Computed values

With r²SCAN+rVV10, we obtain for a slab model of the orthorhombic Pca21 Hf₀.₅Zr₀.₅O₂ (001) surface (free-standing, 6 cation layers) (polar axis c, Hf and Zr in alternate planes, 1×2 cell, with 2 × (OH⁻ added on the positive face and H⁺ added on the negative face), doped with 1 Mg for Hf and 1 O vacancy per 53 Å² cell, dopants in the outermost cation layer at the polarization's positive face) (remark: not checked against measurements) a mean CN_eff(Mg) of 4.6, an average length of the bonds formed by magnesium of 2.037 Å, an average Bader effective charge of Mg of 1.69 e, a distance from the O vacancy to the nearest Mg atom of 2.22 Å and an average change in host bond vectors far from the dopant sites of 0.01 Å.